Within r2SCAN, SrScSi4N7 (#186) is found to have an electron mass (in the ab plane) of 1.1 m_e and an electron mass (along c) of 1.4 m_e.
Within r2SCAN, alpha-PdBi2 is found to have a states at the Fermi level per eV per atom of its element (Pd 4d) of 0.18, a states at the Fermi level per eV per atom of its element (Bi 6s) of 0.031 and a states at the Fermi level per eV per atom of its element (Bi 6p) of 0.39.
Y2Pt3Cu (#194) was studied in r2SCAN, where its field gradient Vzz (Y) equals 0.09 ×10²¹ V/m², its field gradient's asymmetry (Y) equals 0.00, its field gradient Vzz (Cu) equals -4.41 ×10²¹ V/m², its field gradient's asymmetry (Cu) equals 0.00, its quadrupole coupling size (Cu) equals 23.5 MHz and its highest NQR line (Cu) equals 11.7 MHz.
Within r2SCAN, La2US5 (#62) is found to have an electrons per atom (filled shells, La 5d) of 1.7, an electrons per atom (filled shells, La 4f) of 0.2, a band centre from the valence band top (filled shells, La 4f) of -2.49 eV, an electrons per atom (filled shells, U 6d) of 2.3, an electrons per atom (filled shells, U 5f) of 2.8 and a band centre from the valence band top (filled shells, U 5f) of -1.01 eV.